Simulation summary

Q: What does HSE06 give for P on Si's site with added H near the interface of HfO2/SiO2 on Si(001) (7.2 Å inside the Si from interface 1, where its top (001) surface meets SiO2) (remark: one site in one model; the passivant doesn't stay bonded at the defect; not checked against measurements)?
A: The E_b vs. free H atom (E_F = E_V of Si, positive if bound) is 1.10 eV, the energy gained on binding a free hydrogen atom when the Fermi level lies at silicon mid-gap is 1.07 eV and the energy required to remove H as a free atom with E_F at the bottom of the Si conduction band is 1.63 eV.

Q: What does r2SCAN+rVV10 give for ferroelectric orthorhombic (Pca2_1) Hf0.5Zr0.5O2(111) sandwiched between short-circuited Rh(111) electrodes (6 cation planes thick, ordered alloy, fcc Rh strained to fit the film, abrupt single-domain model, polarization counted from cubic fluorite, polarized from bottom to top, with one O vacancy just above cation plane 4 from the bottom (by its place in the cubic fluorite), on a site that is threefold in the bulk, one per 45 Å², neutral cell, planes counted from the interface that the polarization points away from) (remark: not checked against measurements; the defect may be spread over several sites)?
A: The out-of-plane polar displacement of cations relative to anions in cation layer 1 is -0.11 Å, the out-of-plane polar displacement of cations relative to anions in cation layer 2 is -0.08 Å, the out-of-plane polar displacement of cations relative to anions in cation layer 3 is -0.05 Å, the out-of-plane polar displacement of cations relative to anions in cation layer 4 is 0.09 Å, the out-of-plane polar displacement of cations relative to anions in cation layer 5 is 0.21 Å and the out-of-plane polar displacement of cations relative to anions in cation layer 6 is 0.30 Å.

Q: What does HSE06 give for an N vacancy with added 2 F near the interface of SiO2 on GaN(1-100) (0.5 Å into the GaN from interface 1) (remark: one site in one model; the defect moves or rebonds away from this site; includes a wider rearrangement of the stack; not checked against measurements)?
A: The passivation reaction energy relative to F2 molecules, with the Fermi level at GaN midgap (negative if exothermic) is -7.93 eV and the passivation reaction energy (negative if exothermic) from 2 HF, releasing H2 (Fermi level at mid-gap of GaN) is -2.12 eV.

Task: estimate the r2SCAN+rVV10//rev-vdW-DF2 result for surface dissociation TiO(CH3CH(CH3)O)* → TiO* + CH3CH(CH3)O* on TiN(100) with N/Ti termination (remark: the same calculation in rev-vdW-DF2 missed its lab check).
Answer: reaction barrier measured from the adsorbed reactant 1.96 eV

Q: What does r²SCAN give for interstitial O in HfO2 in Pca21 (net spin 1 μB at charge -1 and 0 μB at charge -2) (remark: one charge is never the lowest (negative U))?
A: The ΔQ (-1/-2) is 3.55 amu^½ Å and the largest single-atom relaxation between charge states -1 and -2 is 0.28 Å.

Task: estimate the TASK result for an O vacancy with 2 N in place of 2 O beside it near the interface of amorphous Al2O3 on bixbyite In2O3(001) (0.0 Å from interface 1, on the bixbyite In2O3 side) (remark: one site in one model; a metastable level in HSE06; involves a charge at which two N have bonded as N2 or its anion; the defect moves or rebonds away from this site; includes a wider rearrangement of the stack; the same calculation in HSE06 missed its lab check).
Answer: ε(+2/+1) − E_VBM of bixbyite In2O3 2.25 eV

Task: estimate the r2SCAN-D4//ωB97X-D3(BJ) result for the gas-phase dissociative ionization e⁻ + ScCl2(OSiMe3) → ScCl2 + OSiMe3⁺ (rearranged) + 2 e⁻ (remark: not checked against measurements).
Answer: reaction threshold energy from thermochemistry at 0 K 11.89 eV

Q: What does DD-r2SCAN give for a rhenium-for-aluminum substitution in α-Al2O3 in R-3c (total magnetic moment 2 μB for q = 0 and 1 μB for q = -1) (remark: such values missed their lab check)?
A: The full width at half maximum of the emission band at 0 K for electron capture at charge 0 is 0.67 eV and the PL FWHM (0 K, hole capture, initial charge -1) is 0.73 eV.

Q: What does RPBE on r2SCAN geometries give for Ca migration by the vacancy mechanism in ScAl in Pm-3m (starting from Ca on Al's site and a vacancy of Al, whose lowest pair has Ca moved to Sc's site) (remark: not checked against measurements; the host rearranges differently round the pair and the lone vacancy)?
A: The E_b(solute–vacancy), with E_b > 0 for attraction is 0.36 eV.

Q: What does HSE06 ΔSCF on r2SCAN geometries give for a silicon–vacancy defect pair (Si_Al–V_La) in rhombohedral LaAlO3 (charge -2, atom: O with 1 Si at 1.79 Å, 1 Al at 1.96 Å and 3 La at 2.52 to 2.75 Å, 1.8 Å from the defect) (remark: such values missed their lab check)?
A: The ΔE_B(O 1s) relative to the perfect crystal is 0.05 eV.

Q: What does transition-state theory on rev-vdW-DF2//r2SCAN+rVV10 give for the reaction OH* + H2S → SH* + H2O (surface group's replacement) on hydroxylated rutile-SnO2(110) carrying 4.7 terminal OH nm⁻² and 4.7 bridging OH nm⁻² (1.29 nm² surface cell) (remark: not checked against measurements; sensitive to the slab's thickness)?
A: The log₁₀ of the first-order rate constant for reaction from the adsorbed state, in s⁻¹, at 300 °C is 2.2 and the log₁₀ of the first-order rate constant for reaction from the adsorbed state, in s⁻¹, at 400 °C is 3.6.

Q: What does r2SCAN with a full core hole give for an O atom (neighbours In at 2.13 Å (which has 5 O), In at 2.17 Å (5 O), Zn at 2.20 Å (5 O), In at 2.22 Å (5 O)) in amorphous In-Ga-Zn-O (In:Ga:Zn = 3:1:2) (sample 7, generated by quenching, no defect introduced, smeared by 1 eV, energy axis anchored to the peak position measured for ZnO) (remark: such values missed their lab check; a learned potential made the glass)?
A: The X-ray absorption onset E_onset at the O K edge (0.25 Mb criterion) is 530.75 eV, the center of mass of the O K-edge XAS spectrum between 528 and 548 eV is 538.30 eV, the O K-edge NEXAFS peak position (1st of 3) is 532.3 eV, the position of the 2nd of 3 oxygen K-edge absorption peaks is 537.2 eV and the O K-edge photoabsorption peak location (no. 3 of 3) is 540.2 eV.

Task: estimate the r2SCAN-D4/SMD//B3LYP-D4 result for the aqueous cleavage of the Si-O bond of Si(NH2)(OH)2-OSiH3 (a cluster model of silicon oxynitride) by HO2⁻ (keeping its O-O bond) (plus 3 explicit H2O, etchant conc. 1 M, proceeding associatively) (remark: this method missed its lab check).
Answer: Gibbs free energy of activation ΔG‡ at 25 °C for the greatest climb from the reactants or any previously reached minimum 44.4 kJ mol⁻¹ and log₁₀(k_TST/s⁻¹) per bond (25 °C, [etchant] = 1 M) 5.0

Q: What does RPBE ΔSCF on r2SCAN+rVV10 geometries give for an N atom (bonded to 2 H and N) of intact adsorbed N2H4 on bare Al(111) (coverage 0.91 per nm²) (remark: its lab check passed, but had no case like this)?
A: The BE(N 1s) relative to the Fermi edge with single-line experimental calibration is 400.20 eV.

Q: What does r2SCAN+rVV10 give for the band of the symmetric N-C stretch of CH3 bonded to N (3 modes per cell) at the reacting site after the step Si-H* + Hf(NMe2)4 → Si-Hf(NMe2)3* + HNMe2 on Si0.5Ge0.5(100)-(2×1), with one H on each dimer atom (1.2 nm² cell) (remark: not checked against measurements; one random arrangement of the alloy; the product may have lower forms)?
A: The surface-normal component of the infrared intensity per cell is 13 km/mol.

Q: What does r²SCAN give for chlorine in an interstitial position in TiC in Fm-3m (another low-energy configuration, substitutional Cl on the C sublattice with the ejected C left off-lattice, Cl with 6 Ti and 5 C neighbors and 0.05 Å from the closest C site of the perfect crystal)?
A: The smallest ħω of the three localized Cl modes in a rigid host lattice is 42 meV, the second-lowest of the three local vibrational mode energies of Cl (host atoms fixed) is 44 meV and the energy of the highest of the three local vibrational modes of Cl in a frozen host lattice is 45 meV.

Q: What does ωB97M-V//ωB97X-D3(BJ) give for the gas-phase dissociation Sb(SiMe3)Cl2 → SbCl2 + SiMe3 (remark: not checked against measurements)?
A: The bond strength (BDE, 0 K) is 2.61 eV.

Q: What does rev-vdW-DF2 give for CH2CHNCCH2(a) → CH2CNCCH2(a) + H(a) on CoSi2(110)-Co/Si (remark: not checked against measurements; the surface itself rearranges)?
A: The reaction energy at infinite separation of the adsorbed species is 0.15 eV.

Task: estimate the HSE06 on r2SCAN+rVV10 geometries result for ZrO2 (polar orthorhombic Pca2₁) doped with Sr on 6.25% of the cation sublattice and charge-balanced by vacancies on 3.12% of O sites (polar-phase (111) in-plane lattice, ε_∥ = 0%, this phase in its lowest-energy epitaxial orientation, single quasirandom Zr30Sr2O62 supercell) (remark: not checked against measurements).
Answer: highest occupied electronic level measured from that of the polar Pca2_1 film, with energies lined up at the anions 0.00 eV and CBM relative to the polar Pca21 film's CBM, anion-aligned 0.00 eV

Task: estimate the r2SCAN with a full core hole result for an O atom (neighbours Ga at 1.84 Å (which has 4 O), Ga at 1.88 Å (4 O), Ga at 2.00 Å (6 O)) in non-crystalline In-Ga oxide of metal composition In:Ga = 1:2 (sample 8, generated by quenching, no defect introduced, smeared by 1 eV, energy axis anchored to the peak position measured for ZnO) (remark: not checked against measurements; a learned potential made the glass).
Answer: peak absorption cross section at the oxygen K edge (1st peak out of 2) 1.30 Mb and O K-edge XAS peak cross-section (peak 2 of 2) 0.82 Mb

Q: What does r2SCAN ΔSCF give for an O atom (bonded to 1 Ti at 1.97 Å and 2 Zr at 2.09 to 2.10 Å; 0.4 Å from the defect's centre; 2.0 Å into the amorphous ZrO2 from the electrode's outer plane) at an O vacancy (2.0 Å into the amorphous ZrO2 from the electrode's outer plane) in a stack of amorphous ZrO2 sandwiched between TiN(001) electrodes with 5.2 additional O atoms/nm² (remark: atoms' shifts narrowly missed their lab check; one small model of the interface; includes a wider rearrangement of the stack; atoms move off their sites; the defect has rebonded away from its first site)?
A: The O 1s core-level shift (CLS) referenced to the same atom in the defect-free cell is 0.79 eV.

Task: estimate the optB88-vdW//rev-vdW-DF2 result for TiF4 adsorbed on Si-terminated C54-TiSi2(111) precovered with 5.9 I per nm² (1.36 nm² cell) (remark: the same calculation in rev-vdW-DF2 missed its lab check on clean surfaces; the layer has a lower arrangement that the search missed).
Answer: E_ads (negative if bound) -0.41 eV and adsorption energy penalty vs. the clean surface (positive = weaker binding) -0.10 eV

Task: estimate the PBEsol on HSE06 geometries result for a nitrogen–nitrogen defect pair (N_O–N_O) in C-type Y2O3 (charge +2, spin 1, about C2 symmetry, nucleus: Y with 5 O at 2.17 to 2.28 Å and 1 N at 2.56 Å, 2.56 Å from the atom with the most spin, mean of 4 alike).
Answer: N↑ − N↓ in the atom's Voronoi cell 0.032 electrons

Task: estimate the HSE06 result for Sc on Mg's site next to Ti on Mg's site in MgO in Fm-3m (charge 0, spin 3/2, about C2v symmetry, nucleus: O with 5 Mg at 2.07 to 2.11 Å and 1 Ti at 2.23 Å, 2.23 Å from the atom with the most spin, mean of 2 alike).
Answer: isotropic hyperfine interaction with the oxygen-17 nucleus 0.84 MHz, A_dip(¹⁷O) (A∥ = A_iso + 2A_dip) 0.58 MHz, C_Q(¹⁷O) -0.21 MHz, η_Q 0.72, N↑ − N↓ in the atom's Voronoi cell 0.036 electrons and p-projected spin magnetization within the atom's PAW sphere 0.005 electrons

Task: estimate the rev-vdW-DF2 result for a bilayer of WSiGeN4 (N-Ge-N-W-N-Si-N from the bottom) on MoSi2N4 in AbBcBbA BcCaCcB stacking (stacking sequence read from the bottom up, capital letters denote anions, lattice-matched by strain) (remark: not checked against measurements).
Answer: interlayer spacing d (between the facing atomic planes) 2.925 Å, potential step ΔV (upper minus lower vacuum) 679.6 mV, rigid-layer shear mode frequency 16.8 cm⁻¹ and rigid-layer breathing mode frequency 28.9 cm⁻¹

Task: estimate the r2SCAN on HSE06 geometries result for a lanthanum–vacancy defect pair (La_Hf–V_O) in HfSiO4 in I4_1/amd (charge 0, spin 1/2, about Cs symmetry, nucleus: O with 1 Si at 1.61 Å and 2 Hf at 2.21 to 2.25 Å, 1.61 Å from the atom with the most spin) (remark: this charge is never the stable one; in a test radical the isotropic part was over 25% off the all-electron value).
Answer: isotropic hyperfine interaction with the oxygen-17 nucleus -61.5 MHz and A_dip(¹⁷O) (A∥ = A_iso + 2A_dip) -14.5 MHz

Q: What does HISS give for an unsaturated bond on a Ga atom bonded to three N atoms, close to the interface of Al2O3 on Al0.25Ga0.75N(0001) (0.9 Å into the Al0.25Ga0.75N from interface 1, the Ga face, (0001), of Al0.25Ga0.75N against Al2O3, total charge 0, reaction: Ga-H + NH3 → Ga-NH2 + H2) (remark: one path at one site in one model; an end point may not be fully relaxed; the path dips below its start; not checked against measurements)?
A: The E_a (forward) is 0.68 eV and the energy difference between final and initial states, E_f − E_i is -0.02 eV.

Task: estimate the HSE06 on r2SCAN geometries result for substitutional Na on the Zn site at the Zn-core 30° Shockley partial in ZnSe in F-43m (Burgers vector 1/6⟨112⟩, line along ⟨110⟩, glide plane (111), core structure: glide set, unreconstructed, one defect per 16.0 Å of line) (remark: the same calculation in r2SCAN missed its lab check in Si; includes the potential of a charged line, which depends on the cell).
Answer: dislocation binding energy for a Fermi level 0.62 eV above the valence band maximum, positive if attractive 0.97 eV and dislocation binding energy for a Fermi level 2 eV above the valence band maximum, positive if attractive 0.97 eV

Task: estimate the HSE06 on r2SCAN geometries result for a Ga atom (neighbours O at 1.86, 1.92, 1.92, 2.04 and 2.13 Å; nearest metal Ga at 3.01 Å; 4.83 Å from the defect) at an O vacancy with two H 2.3 and 2.4 Å away (charge +1; as H2; the missing O was bonded to 3 Ga; the metals nearest to the vacant site are Ga at 1.7 Å, Ga at 2.6 Å, Ga at 2.8 Å, Ga at 2.9 Å and Ga at 3.4 Å) in non-crystalline Ga-Zn oxide of metal composition Ga:Zn = 5:1 (remark: a learned potential made the glass; this form is never the stable one in HSE06).
Answer: site-projected s spin magnetisation (PAW sphere) 0.003 electrons, p-projected spin density integrated over the atomic PAW sphere 0.002 electrons and on-site d spin population (PAW sphere) 0.001 electrons

Q: What does harmonic transition-state theory on r2SCAN+rVV10//rev-vdW-DF2 give for the reaction AlH3(N(CH3)3)* → AlH3* + N(CH3)3* on Al/Rh-terminated RhAl(110) precovered with 3.0 PF3 per nm² (surface cell area 1.01 nm²) (remark: the same calculation in rev-vdW-DF2 missed its lab check on clean surfaces' barriers; no saddle, and the path may rise further; may be too fast, as any rise to the separated fragments isn't counted)?
A: The log10 k_fwd (s⁻¹) at 200 °C is 0.2, the log10 k_fwd (s⁻¹) at 300 °C is 2.7, the log10 k_fwd (s⁻¹) at 400 °C is 4.5 and the log10 γ (reaction probability per gas-phase collision with the surface, no blocking by the layer, 300 °C) is 0.0.

Task: estimate the G0W0@ωB97X-D3(BJ)//ωB97X-D3(BJ) result for gaseous SnMe2Br2 (name: dibromodimethyltin).
Answer: BE of occupied level 1 (levels counted from the highest, degeneracies grouped) 10.3 eV

Q: What does r²SCAN give for a bromine-for-fluorine substitution in CaF2 in Fm-3m (remark: this charge state isn't settled)?
A: The bromine Bader net charge at a total defect charge of +4 is 1.49 e.